* Tb$_{5}$MgIn$_{3}$ (P6$_{3}$/mcm): r2SCAN meta-GGA E$_{f}$ -0.5 eV atom⁻¹
* Ni$_{2}$GaAl$_{2}$ (P$\bar{3}$m1): DFT (PBEsol) density ρ 5.93 g/cm³, energy relative to the most stable decomposition products 8 meV atom⁻¹, N(E$_{F}$) 0.27 per eV per atom
* Na$_{2}$Zn$_{2}$Al (Immm): r2SCAN meta-GGA density ρ 3.10 g/cm³, energy relative to the most stable decomposition products 45 meV atom⁻¹, atomisation energy per atom 1.74 eV atom⁻¹, N(E$_{F}$) 0.29 per eV per atom
* YHfN$_{2}$ (R$\bar{3}$m): r2SCAN meta-GGA mean atomic volume 13 Å³ per atom
* SrCaTi$_{2}$Ge$_{2}$O$_{10}$ (P2$_{1}$): strained cells' stresses (r²SCAN) longitudinal elastic stiffness given to AMSET 181 GPa
* Sc$_{2}$BiTe (Pbcm): r2SCAN meta-GGA mean atomic volume 27 Å³ per atom
* Ti3SnO8 (P2): DFT (PBEsol) shear modulus 85 GPa, modulus of elasticity 223 GPa
* NaPd6PuO8 (Pm-3): r2SCAN meta-GGA E$_{f}$ -1.2 eV atom⁻¹